Computed values

compound, symmetry, system, theory, remark, result
ZrBa2GeO6, Fm-3m, "neutral Cu interstitial (Cu_i), 40-atom simulation cell, with respect to the elemental phases", PET-OMat-S (machine-learned potential), -, ΔE_f 5.04 eV
VTi2Ta3C6, P-1, -, HSEsol, -, DOS near E_F (about ±0.4 eV) 0.268 states/eV per atom
Ba4PI5, P-1, "Se-on-I substitution (Se_I) (site 3 of 3), 1-in-15 replacement", DFT (PBEsol), -, substitutional energy 1.40 eV
Pt3Cu2Al3, P4mm, "neutral Al-on-Cu antisite (next to 8 Al and 4 Pt), 32-atom cell", r2SCAN meta-GGA, -, average outward movement of the atoms coordinating the defect site 0.024 angstrom; largest displacement magnitude among host-lattice atoms 0.085 angstrom
NiCoV2Si2, P-4m2, -, DFT (PBEsol), -, length of lattice vector a 3.808 angstrom; cell length c 5.388 angstrom
GaFe5V4, P4/mmm, -, DFT (PBEsol), -, E_form -0.23 eV/atom
Rh2Ru(11-20) surface, P-3m1, film thickness 6.7 Å, HSE06 hybrid DFT, -, calculated band-gap energy 0.00 eV
scheelite VGdO4(001) surface, -, film thickness 5.6 Å, DFT (PBEsol), -, conduction band minimum below the vacuum level 4.17 eV
Ag2Ba2S2Se, C2/m, -, HSE06 hybrid DFT, -, length of lattice vector a 15.08 angstrom; unit-cell parameter b 4.454 angstrom; cell length c 6.308 angstrom; volumetric mass density 5.175 g/cm^3; ⟨d_NN⟩ 2.730 angstrom; conventional-cell β 106.3 degrees
NiAsS, Pca21, -, PET-OMat-S (machine-learned potential), -, isotropic shear modulus μ (Hill approximation) 60.86 GPa; modulus of elasticity (Hill average) 153.7 GPa; ν_VRH 0.262; polycrystalline longitudinal elastic wave velocity v_l 5.635 km/s; polycrystalline transverse sound velocity 3.198 km/s; Θ_D (elastic) 425.4 K
Zn3CdO4, Pm, "neutral missing Zn atom (v_Zn) (site 2 of 6), simulation box of 32 atoms", SOGGA, "doubtful: the moment doesn't fit the electron count, so bands are partly filled on this k-mesh", total magnetic moment per cell 1.633 Bohr magnetons; highest spin moment of any atom 0.304 Bohr magnetons
Pt2Si, P31m, "Au-on-Pt substitution (Au_Pt) (11-fold site), 1-in-18 replacement", HSE12, -, DOS near E_F (about ±0.4 eV) 0.090 states/eV per atom
TlRuF6(11-20) surface, R-3m, film thickness 7.7 Å, DFT-LDA, -, magnetic moment 0.38 μB per atom
Na2Ca2C3O9, Amm2, "B substituting for C (site 1 of 2), 1 in 6", MS0, doubtful: it includes the strain energy of another functional's geometry, substitutional energy -0.84 eV
GaIrRuCr, F-43m, -, PBEsol+SOC, not the ground state, magnetic moment 0.51 μB per atom
Sn2Nb2ZrHf(100) surface, I4mm, film thickness 6.0 Å, BLYP, doubtful: it includes the strain energy of another functional's geometry, surface energy σ 1.43 J/m^2
Ta2Nb5, I4/mmm, -, r2SCAN meta-GGA, -, volume 18.0 Å3/atom
ZrCu2S3, P21/m, "2D form, 3L", HISS, -, calculated minimum vertical band gap 1.879 eV
AuZn2Ga, P4/mmm, "(110) surface, 7.4 Å film", HSE12, -, calculated band-gap energy 0.00 eV
NiAs-type TiS, -, "Se-on-S substitution (Se_S), 12.5% Se substitution", HSE12, -, DOS near E_F (about ±0.4 eV) 0.334 states/eV per atom
In3Au2, P-3m1, "Ag-on-Au substitution (Ag_Au), 25% Ag substitution", DFT (PBEsol), -, DOS near E_F (about ±0.4 eV) 0.356 states/eV per atom
WMo7, R-3m, "Nb substituting for Mo (site 1 of 3), 1 in 28", r2SCAN meta-GGA, -, substitutional energy -0.40 eV
ZnO, P3m1, "Ga-on-Zn substitution (Ga_Zn) (site 6 of 6), 1-in-18 replacement", r2SCAN meta-GGA, -, substitutional energy -0.04 eV
Ag3CsBr6, P1, "neutral Ag self-interstitial (Ag_i), 30-atom simulation cell, with respect to the elemental phases", r2SCAN+D3(BJ)-ATM, -, ΔE_f -0.78 eV